In$_5$GaF$_8$ (space group I-4, no. 82) by DFT-r2SCAN → maximum electronic contribution to the Pockels coefficient 0.83 pm/V
In$_3$HfF$_7$ (space group Cm, no. 8) by DFT-r2SCAN → maximum electronic contribution to the Pockels coefficient 3.91 pm/V